crystal	space group	functional	result
CaMn2Pt2	I4/mmm, #139	r2SCAN	density 9.25 g/cm³; cohesive energy 4.71 eV/atom; states at Fermi level 0.268 per eV per atom
V2W3C5	P-6m2, #187	r2SCAN	density 12.08 g/cm³; energy above competing phases 107 meV/atom; cohesive energy 7.37 eV/atom; states at Fermi level 0.37 per eV per atom
Ti3B2	P4/mbm, #127	r2SCAN	density 4.64 g/cm³; energy above competing phases 77 meV/atom; cohesive energy 5.92 eV/atom; states at Fermi level 0.52 per eV per atom
ScVSi	P4/nmm	PBE	density 4.12 g/cm³; cohesive energy 5.33 eV/atom; states at Fermi level 0.85 per eV per atom
CsSi2O3N	Imma, #74	r²SCAN+rVV10	density 3.89 g/cm³; energy above competing phases -21 meV/atom; cohesive energy 5.87 eV/atom
Rb2ZrTe3	Cmcm, #63	PBE	density 4.10 g/cm³; energy above competing phases 9 meV/atom; cohesive energy 3.52 eV/atom
TlThF5	C2/m	r2SCAN	density 7.48 g/cm³; cohesive energy 5.50 eV/atom
FeTaSe3	P2_1/m, #11	r²SCAN+rVV10	density 7.19 g/cm³; energy above competing phases 11 meV/atom; cohesive energy 4.98 eV/atom; states at Fermi level 0.10 per eV per atom